With HSE, we obtain for oxygen vacancy in amorphous indium–gallium–zinc oxide (In:Ga:Zn atomic ratio 2:1:1) (remark: a learned potential made the glass; not checked against measurements) a std. dev. over samples of the long-range hopping barrier from the deepest site, charge +2 of 0.18 eV. With HSE06 (relaxed in HSE06), we obtain for H at an interstitial site in amorphous In-Sn oxide (In:Sn = 9:1 at. ratio) (remark: a learned potential made the glass; the activation energy is too high, to judge by measurements on In-Ga-Zn oxides) a std. dev. over samples of the long-range hopping barrier from the deepest site, charge +1 of 0.17 eV.